Simulation summary

calcium yttrium carbide (CaY₂C₆) in C2/m by PBEsol -> cell volume per atom 13.8 Å³ per atom
titanium tin oxide (Ti₂SnO₆) in C2/c by HSE06 -> calculated E_gap 4.24 eV
Sc₂O₂Se in P3̄m1 by r2SCAN -> cell volume per atom 14.3 Å³ per atom
sodium barium mercury fluoride (NaBaHg₂F₅) in I4/mcm by r2SCAN+rVV10 -> ρ_calc 7.78 g/cc, signed distance to the hull of all other phases (positive above) 135 meV/atom, cohesive energy Ec 3.58 eV/atom